r²SCAN predicts that a Sn₅Te₆(110) slab (C2/m, No. 12) (18.6-Å-thick slab) has a DOS within ~0.2 eV of E_F of 0.498 states/eV per atom. GGA-PBEsol gives a Mg₃Y₃Pd₂Au(10-10) slab (P-62m, No. 189) (12.9-Å-thick slab) a DOS within ~0.2 eV of E_F of 0.883 states/eV per atom. r²SCAN+rVV10 predicts that the (11-20) surface of Ni3AuSn6 (R-3m) (4.3 Å film) (remark: doubtful) has a DOS within ~0.2 eV of E_F of 0.510 states/eV per atom. WC gives a Sc₄Ru₂PdGa(11-20) slab (R-3m, No. 166) (11.4-Å-thick slab) a DOS within ~0.2 eV of E_F of 0.654 states/eV per atom. GGA-PBEsol predicts that a CaCo₂Sb₂(101) slab (I4/mmm, No. 139) (11.8-Å-thick slab) (remark: doubtful) has a DOS within ~0.2 eV of E_F of 0.833 states/eV per atom, a spin polarisation in the vicinity of the Fermi level of 25.01 % and a maximum local spin moment of 0.645 μ_B. GGA-PBEsol predicts that a Ge₅Si₃C₂(100) slab (Imm2, No. 44) (5.4-Å-thick slab) (remark: doubtful: the cells may differ in a second way, such as a distortion that only some of them made, so their differences needn't come from the stated change) has a DOS within ~0.2 eV of E_F of 0.412 states/eV per atom. r²SCAN gives a Hf₂C(110) slab (Fd-3m, No. 227) (8.1-Å-thick slab) a DOS within ~0.2 eV of E_F of 0.880 states/eV per atom. MS1 predicts that a sheet of Zr₂SeTe₃ (Pm, No. 6) (2L) has a DOS within ~0.2 eV of E_F of 0.176 states/eV per atom.